Formula & Space group & Functional & Computed band gap E$_g$ [eV] \\
\hline
CSi$_{11}$ & No. 156 & r2SCAN+SOC & 0.0 \\